First-principles data

Within r²SCAN, the zirconium tungsten nitride Zr$_3$WN$_6$ (Cmc2$_1$) is found to have a calculated E$_{gap}$ of 1.98 eV.
the rubidium barium phosphide RbBaP (Pnma) was studied in HSE06, where its calculated E$_{gap}$ equals 1.74 eV.
Within r²SCAN, beta-magnesium molybdate is found to have a magnetic moment of 0.00 μB/atom.
The (11-20) surface of BaCa2In6O12 (P-6) was studied in r²SCAN (remark: may be polar), where its surface energy γ equals 1.76 J/m2.
VCoSb (F-43m) was studied in r²SCAN, where its formation energy equals -0.18 eV per atom.
c-silicon was studied in r²SCAN+rVV10, where its density ρ equals 2.32 g/cm^3, its E$_{hull}$ (compound itself excluded from the hull) equals 0 meV atom⁻¹ and its atomization energy per atom equals 4.82 eV per atom. Experimentally, it has a density of 2.33 g/cm³ (bulk) and a cohesive energy of 4.63 eV per atom (experimental).
Within the RPA on formation and cohesion (on r²SCAN's orbitals), tetragonal barium tetrafluorostannate is found to have a cohesive energy in the random-phase approximation of 4.59 eV per atom.
the barium germanide BaGe$_6$ (Cmcm) was studied in r²SCAN, where its formation energy equals -0.18 eV per atom.
Within r²SCAN+rVV10, the praseodymium silver arsenide PrAgAs$_2$ (P4/nmm) (remark: 4f moments left out) is found to have a magnetic moment of 0.00 μB/atom.
germanium disulfide (P2$_1$/c) was studied in rev-vdW-DF2, where its formation energy equals -0.33 eV per atom. In the lab, GeS2 (phase not stated) shows a formation enthalpy of -125.4 kJ/mol (298 K).
the cadmium titanium oxide Cd$_2$Ti$_3$O$_8$ (C2/m) was studied in r²SCAN for the defects, against the other code's G0W0 band edges, where its p-type doping limit above the G0W0 VBM equals 1.89 eV and its n-type Fermi-level limit below the G₀W₀ conduction band edge equals 0.40 eV.
AgIrS2 (R-3m) was studied in DD-r²SCANH with spin-orbit coupling, where its calculated E$_{gap}$ equals 1.68 eV.